Simulation summary

Calculations on a vacuum-separated HfO₂ (111) slab containing 6 cation planes and constructed from the non-centrosymmetric orthorhombic structure (space group Pca2_1) (polar axis c, with 1 × (OH⁻ added on the positive face and H⁺ added on the negative face), doped with 2 N for O and 1 O vacancy per 45 Å² cell, dopants in the outermost cation layer at the polarization's positive face) with r2SCAN+rVV10 (remark: not checked against measurements; includes a lasting rearrangement of the host) yield an E_sol (NH₃ in, H₂O out) of 2.150 eV per N.
Calculations on a free-standing (001) film of 6 cation layers cut from polar orthorhombic (Pca21) Hf0.5Zr0.5O2 (polar axis c, Hf and Zr in alternate planes, 1×2 cell, with 2 × (OH⁻ added on the positive face and H⁺ added on the negative face), doped with 1 N for O and 1 F for O per 53 Å² cell, dopants in the middle layers) with r2SCAN+rVV10 (remark: not checked against measurements) yield a ΔE_sol for host + HF + NH₃ → N-doped host + H₂O of 1.803 eV per N.
Calculations on a free-standing (001) film of 6 cation layers cut from monoclinic (P21/c) ZrO2 (2×1 cell, bare, doped with 1 N for O and 1 F for O per 54 Å² cell, dopants in the outermost cation layer) with r2SCAN on r2SCAN+rVV10 geometries (remark: not checked against measurements) yield a ΔE_sol for host + HF + NH₃ → N-doped host + H₂O of 1.034 eV per N and a vacuum-level step change ΔΔE_vac (doped minus undoped, dopant side minus opposite side) of -0.29 eV.